First-principles data

formula; space group; method; interband ε2 averaged over 800–2500 nm
Pt2InS3; #164; r2SCAN; 29
Sr3CuFe2O9; P-3m1; r2SCAN+U; 7.2
Ca2Zn5Ge3; #72; r2SCAN; 31
Hf3Nb2B6; Cmmm; r2SCAN; 21
Y2AgIn3; #156; r2SCAN; 22
WCr; #74; r2SCAN; 48
PdSnAs2; #12; r2SCAN; 28
La2Pd3Zn; #69; r2SCAN; 30
ScZr2Ga2; P4/mbm; r2SCAN; 37
Zr2Ni3PtSi4; P-4m2; r2SCAN; 25
Sc2InN; #63; r2SCAN; 17
V6C2N; #162; r2SCAN; 39
Zr3NiIr2Ga2Al; #38; r2SCAN; 28
MgRuSi4; #140; r2SCAN; 15
CaRh6In5; Cmmm; r2SCAN; 28
Sc2NS; #194; r2SCAN; 3.0
Nb3V4Sn2; #164; r2SCAN; 37
Ag5Ge2O6; #162; r2SCAN; 4.6
LuMo6S8; #148; r2SCAN; 2.8
Zr3Ru2IrGa3; P-62m; r2SCAN; 35
YCo2Al9; #191; r2SCAN; 34
Ni4PdN; #15; r2SCAN; 56
Sr2Pt4As3; #119; r2SCAN; 21
RhPd2Zn5; #139; r2SCAN; 38
BaLaNi2Ge4; #38; r2SCAN; 23
MgCuGa5; #123; r2SCAN; 62
V3Cr2; #139; r2SCAN; 19
Ba2Bi3; #71; r2SCAN+rVV10; 9.5
V5Al3; I4/mmm; r2SCAN; 40
Sc6BSe5; #12; r2SCAN; 6.2
L11 NiCu; #166; r2SCAN; 40
Zr5Ga2C3; #166; r2SCAN; 22